DFT results

compound; space group; system; method; remark; result
ordered Si0.5Sn0.5; I-4, tetragonal; -1.6% (001) biaxial strain; GW (G0W0 from HSE06); -; computed band gap 0.82 eV
CoNi3Mn; I4mm, tetragonal; -; MACE-MPA-0 (machine-learned potential); -; volume 11.5 Å³ per atom
Mg2SbPO6; Cmcm; -; BEEF-vdW; doubtful: it includes the strain energy of another functional's geometry; formation energy -2.39 eV per atom
NiLi2Sr; Cmcm, orthorhombic; -; GGA-PBEsol; -; volume 21.5 Å³ per atom